crystal  space group  case  functional  result
C15 TiCr2  -  +3% biaxial strain in the (001) plane  revTPSS  density of states within about 0.2 eV of the Fermi level 0.572 states/eV per atom; energy relative to the unstrained cell 18.67 meV/atom; mean in-plane stress, positive in tension 7.748 GPa
Zn4Se3Te  I-42m  -  Stillinger-Weber (force field)  bulk modulus 72 GPa
Cs2LiInF6  P-3m1  -  optB88-vdW  shear modulus (Hill average) 13.42 GPa; Young's modulus (Hill average) 35.35 GPa; elastic constant C11 52.67 GPa; elastic constant C12 23.62 GPa; elastic constant C13 14.67 GPa
MgAcSiBr  R-3m  on the lattice of MgAcGeBr  RS-DDH  calculated smallest direct gap 1.757 eV